Q: What does PBEsol ΔSCF on r2SCAN+rVV10 geometries give for a surface Ge atom (bonded to 3 Ge, and to In of the adsorbate; 0.2 Å below the adsorbate-free surface's top heavy atom; one of 2 alike) beside the adsorbed product of the step InMe3 → InMe2* + Me* on bare Ge(100) in the p(2×2) buckled-dimer reconstruction (coverage = 0.78/nm2) (remark: its lab check passed, but had no case like this; a 3p hole stands in for the 3d one; the product may have lower forms)?
A: The Ge 3d5/2 binding energy (referenced to the vacuum level of the adsorbate-free surface, calibrated to one measured line) is 33.37 eV and the Ge 3d5/2 CLS relative to the substrate component is -0.45 eV.